Simulation summary

Task: estimate the DFT (LDA) result for tetragonal Ca4 Ga1 In1 Ir2 N2 (space group I4/mmm) (remark: doubtful: the cell and its end members may not have kept one structure).
Answer: ΔE_mix vs. P4/mmm Ca2IrInN and P4/mmm Ca2IrGaN 1.977 meV/atom